First-principles data

With DFT (r2SCAN), we obtain for RhNi3Y2Si4 in P-4m2 a bare conduction-electron plasma energy Ep of 4.42 eV, an unscreened plasma energy (minimum over polarisation directions) of 3.75 eV, an energy of the lowest-lying plasmon of 17.70 eV, a −ε′/ε″ (633 nm) of 0.03, an αs (opaque sample) of 45 % and a visible light transmittance of a 10 nm film of 31 %. With DFT (r2SCAN), we obtain for Mn2NbTa in P4/mmm a bare conduction-electron plasma energy Ep of 4.88 eV, an energy of the lowest-lying plasmon of 22.07 eV, an αs (opaque sample) of 42 %, a visible light transmittance of a 10 nm film of 9 %, a width of the photon-energy range with hyperbolic dispersion of 0.00 eV and an absorptive part ε2 of the interband dielectric function averaged from 800 to 2500 nm of 13. Calculations on Ti4Mo3Ni in Pmmm with DFT (r2SCAN) yield a bare conduction-electron plasma energy Ep of 5.34 eV, an unscreened plasma energy (minimum over polarisation directions) of 4.17 eV, an energy of the lowest-lying plasmon of 11.79 eV, a −ε′/ε″ (633 nm) of 0.24, an αs (opaque sample) of 33 % and a visible light transmittance of a 10 nm film of 21 %. Calculations on Ag5PdMg4 in C2/m with DFT (r2SCAN) yield a bare conduction-electron plasma energy Ep of 7.65 eV, an unscreened plasma energy (minimum over polarisation directions) of 7.29 eV, an energy of the lowest-lying plasmon of 7.58 eV, a −ε′/ε″ (633 nm) of 3.3, an αs (opaque sample) of 16 % and a visible light transmittance of a 10 nm film of 47 %. Calculations on GaPdBa in P2_13 with DFT (r2SCAN) yield a bare conduction-electron plasma energy Ep of 3.07 eV, an energy of the lowest-lying plasmon of 8.45 eV, an αs (opaque sample) of 49 %, a visible light transmittance of a 10 nm film of 27 % and an absorptive part ε2 of the interband dielectric function averaged from 800 to 2500 nm of 17. Calculations on InPd5 in P-62m with DFT (r2SCAN) yield a bare conduction-electron plasma energy Ep of 4.75 eV, an unscreened plasma energy (minimum over polarisation directions) of 4.15 eV, a −ε′/ε″ (633 nm) of 0.45, an αs (opaque sample) of 34 %, a visible light transmittance of a 10 nm film of 25 % and a width of the photon-energy range with hyperbolic dispersion of 0.00 eV. With DFT (r2SCAN), we obtain for LaGaSi in P63/mmc a bare conduction-electron plasma energy Ep of 3.06 eV, an unscreened plasma energy (minimum over polarisation directions) of 2.58 eV, an energy of the lowest-lying plasmon of 13.99 eV, a −ε′/ε″ (633 nm) of 0.05, an αs (opaque sample) of 44 % and a visible light transmittance of a 10 nm film of 32 %. With DFT (r2SCAN), we obtain for BiPtCa in P6_3mc a bare conduction-electron plasma energy Ep of 4.05 eV, an unscreened plasma energy (minimum over polarisation directions) of 3.75 eV, an energy of the lowest-lying plasmon of 12.10 eV, an αs (opaque sample) of 52 %, a visible light transmittance of a 10 nm film of 39 % and a width of the photon-energy range with hyperbolic dispersion of 0.10 eV. With DFT (r2SCAN), we obtain for Rh2Ti in Pnma a bare conduction-electron plasma energy Ep of 2.37 eV, an unscreened plasma energy (minimum over polarisation directions) of 2.11 eV, an energy of the lowest-lying plasmon of 10.49 eV, an αs (opaque sample) of 40 %, a visible light transmittance of a 10 nm film of 14 % and a width of the photon-energy range with hyperbolic dispersion of 0.00 eV. With DFT (r2SCAN), we obtain for SnPd6Ba2Sb in C2/m a bare conduction-electron plasma energy Ep of 2.72 eV, an unscreened plasma energy (minimum over polarisation directions) of 2.20 eV, an energy of the lowest-lying plasmon of 10.00 eV, an αs (opaque sample) of 48 %, a visible light transmittance of a 10 nm film of 29 % and a width of the photon-energy range with hyperbolic dispersion of 0.00 eV. Calculations on YPd2Pt3 in P6/mmm with DFT (r2SCAN) yield a bare conduction-electron plasma energy Ep of 5.08 eV, an unscreened plasma energy (minimum over polarisation directions) of 4.74 eV, an energy of the lowest-lying plasmon of 8.46 eV, a −ε′/ε″ (633 nm) of 0.47, an αs (opaque sample) of 33 % and a visible light transmittance of a 10 nm film of 22 %. Calculations on Rh3Te2 in Ibam with DFT (r2SCAN) yield a bare conduction-electron plasma energy Ep of 3.26 eV, an unscreened plasma energy (minimum over polarisation directions) of 3.08 eV, an energy of the lowest-lying plasmon of 20.96 eV, an αs (opaque sample) of 43 %, a visible light transmittance of a 10 nm film of 20 % and a width of the photon-energy range with hyperbolic dispersion of 0.00 eV. With DFT (r2SCAN), we obtain for IrRuVMg in F-43m a bare conduction-electron plasma energy Ep of 1.71 eV, an energy of the lowest-lying plasmon of 17.88 eV, an αs (opaque sample) of 37 %, a visible light transmittance of a 10 nm film of 8 % and an absorptive part ε2 of the interband dielectric function averaged from 800 to 2500 nm of 28. With DFT (r2SCAN), we obtain for Ga3Ag4Mg in C2/m a bare conduction-electron plasma energy Ep of 7.83 eV, an unscreened plasma energy (minimum over polarisation directions) of 7.65 eV, an energy of the lowest-lying plasmon of 10.86 eV, a −ε′/ε″ (633 nm) of 1.7, an αs (opaque sample) of 17 % and a visible light transmittance of a 10 nm film of 26 %. Calculations on Co3Fe2Ge in P-3m1 with DFT (r2SCAN) yield a bare conduction-electron plasma energy Ep of 5.77 eV, an unscreened plasma energy (minimum over polarisation directions) of 5.61 eV, an energy of the lowest-lying plasmon of 17.43 eV, a −ε′/ε″ (633 nm) of 0.20, an αs (opaque sample) of 42 % and a visible light transmittance of a 10 nm film of 22 %. Calculations on CuSc5S4 in C2/m with DFT (r2SCAN) yield a bare conduction-electron plasma energy Ep of 2.60 eV, an unscreened plasma energy (minimum over polarisation directions) of 2.30 eV, an energy of the lowest-lying plasmon of 12.21 eV, a −ε′/ε″ (633 nm) of 0.66, an αs (opaque sample) of 45 % and a visible light transmittance of a 10 nm film of 51 %. Calculations on Zn2Ag3Ba in Cmcm with DFT (r2SCAN) yield a bare conduction-electron plasma energy Ep of 3.94 eV, an unscreened plasma energy (minimum over polarisation directions) of 2.83 eV, an energy of the lowest-lying plasmon of 7.64 eV, a −ε′/ε″ (633 nm) of 0.94, an αs (opaque sample) of 31 % and a visible light transmittance of a 10 nm film of 31 %. With DFT (r2SCAN), we obtain for Au3Al in Immm a bare conduction-electron plasma energy Ep of 6.70 eV, an unscreened plasma energy (minimum over polarisation directions) of 5.37 eV, an energy of the lowest-lying plasmon of 11.88 eV, a −ε′/ε″ (633 nm) of 0.79, an αs (opaque sample) of 28 % and a visible light transmittance of a 10 nm film of 27 %. Calculations on Zn7Ir5Ca in Imm2 with DFT (r2SCAN) yield a bare conduction-electron plasma energy Ep of 2.77 eV, an unscreened plasma energy (minimum over polarisation directions) of 1.95 eV, an energy of the lowest-lying plasmon of 13.87 eV, a −ε′/ε″ (633 nm) of 0.14, an αs (opaque sample) of 40 % and a visible light transmittance of a 10 nm film of 24 %. Calculations on Ti6C4Bi in Cmcm with DFT (r2SCAN) yield a bare conduction-electron plasma energy Ep of 2.60 eV, an unscreened plasma energy (minimum over polarisation directions) of 2.04 eV, an energy of the lowest-lying plasmon of 20.30 eV, an αs (opaque sample) of 49 %, a visible light transmittance of a 10 nm film of 26 % and a width of the photon-energy range with hyperbolic dispersion of 0.00 eV. Calculations on Y2LaTe3 in P-3m1 with r²SCAN+rVV10 yield a bare conduction-electron plasma energy Ep of 5.12 eV, an unscreened plasma energy (minimum over polarisation directions) of 5.05 eV, an energy of the lowest-lying plasmon of 15.38 eV, a −ε′/ε″ (633 nm) of 0.53, an αs (opaque sample) of 45 % and a visible light transmittance of a 10 nm film of 76 %. Calculations on Sc3Zr2Al in Cmmm with DFT (r2SCAN) yield a bare conduction-electron plasma energy Ep of 2.55 eV, an unscreened plasma energy (minimum over polarisation directions) of 2.33 eV, an energy of the lowest-lying plasmon of 6.27 eV, a −ε′/ε″ (633 nm) of 0.33, an αs (opaque sample) of 39 % and a visible light transmittance of a 10 nm film of 26 %. Calculations on Fe5Ti4Zr in P4/mmm with DFT (r2SCAN) yield a bare conduction-electron plasma energy Ep of 4.98 eV, an unscreened plasma energy (minimum over polarisation directions) of 3.95 eV, an energy of the lowest-lying plasmon of 15.19 eV, an αs (opaque sample) of 42 %, a visible light transmittance of a 10 nm film of 25 % and a width of the photon-energy range with hyperbolic dispersion of 0.00 eV. With r²SCAN+rVV10, we obtain for Sn2MgAgTe4 in P2/m a bare conduction-electron plasma energy Ep of 3.08 eV, an unscreened plasma energy (minimum over polarisation directions) of 2.80 eV, an energy of the lowest-lying plasmon of 15.03 eV, an interband absorption onset energy of 0.31 eV, an αs (opaque sample) of 54 % and a visible light transmittance of a 10 nm film of 25 %.